According to r2SCAN+rVV10, an orthorhombic (Pca2_1) Hf₀.₅Zr₀.₅O₂(001) ferroelectric capacitor with Ti-terminated TiN(111) electrodes at zero bias (8 cation planes thick, ordered alloy, rock-salt TiN strained to fit the film, abrupt single-domain model, polarization counted from cubic fluorite, with 1/2 O removed for each outermost cation at its top interface, polarized away from the top interface, at the interface that the polarization points away from) (remark: not checked against measurements; the film became distorted at an interface) has an areal density of contacts between oxygen in the film and titanium in the electrode of 11.4 per nm², a shortest contact distance between film O and electrode Ti atoms of 2.09 Å, an interatomic distance averaged over O(film)···Ti(electrode) contacts of 2.12 Å, an areal density of contacts between zirconium in the film and titanium in the electrode of 13.9 per nm², a shortest contact distance between film Zr and electrode Ti atoms of 2.91 Å and an interatomic distance averaged over Zr(film)···Ti(electrode) contacts of 3.39 Å.